the tetragonal calcium chloride(101) surface (film thickness 3.5 Å) was studied in HSEsol, where its conduction band minimum below the vacuum level equals 1.86 eV.
the trigonal FrH3K2(11-20) surface (space group P-3m1) (film thickness 4.1 Å) was studied in HSE06, where its conduction band minimum below the vacuum level equals 0.78 eV.
Within PBEsol, the neutral S vacancy (site 3 of 5) in a sheet of PtS5SeSn2 (supercell of 27 atoms) (remark: doubtful) is found to have a conduction band minimum below the vacuum level of 4.64 eV.
Within r2SCAN, the (010) surface of Cs2LiSb (space group Cmcm) (8.7 Å film) is found to have a conduction band minimum below the vacuum level of 0.86 eV.